First-principles data

PdCu4Al4Sn intermetallic [No. 8], +1.5% biaxial strain in the (001) plane / PET-OMat-S (machine-learned potential) / average volume per atom: 15.5 A^3/atom
PbSnSSe [No. 38], at 6 GPa / PBEsol / average volume per atom: 22.8 A^3/atom
ScInGa2O6 [R3], on the lattice of ScInAl2O6 / HSEsol / computed minimum direct band gap: 5.245 eV
InGaO3 (indium gallium oxide) [No. 148], -1.6% uniaxial strain along [1-100] / PBEsol / computed VBM–CBM gap: 1.45 eV; vs measured: unstrained InGaO3 (β-Ga2O3 type, C2/m): band gap = 3.3 eV (approximate)
GaAl2AsSb2 [No. 44] / PBEsol / reciprocal of the direction-averaged inverse hole effective mass: 0.119 m_e
ordered Ge1.5Si1.5N4 [No. 174], +2% uniaxial strain along [0001], other dimensions held / PBE / average nearest-neighbor distance: 1.791 Å / smallest first-neighbour distance of germanium: 1.858 Å / maximum first-shell Ge–neighbour separation r_max: 1.884 Å
GeSb2Se4 [I-4m2], at 0.5 GPa / LDA / average volume per atom: 24.8 A^3/atom
NaLiMn2Te4 (sodium lithium manganese telluride) [No. 6] / HSE06 / magnetization M: 1.00 μB/atom